First-principles data

[OFR2] ScB3N4 in #38, Imm2 order (remark: doubtful: a label or description may not fit the structure that was computed): ΔE vs. P-43m order = -187.5 meV atom⁻¹
[LDA] HgZn3S4 in P-43m, P-42m order (remark: doubtful: it includes the strain energy of another functional's geometry): ΔE vs. P-43m order = 0.026 meV atom⁻¹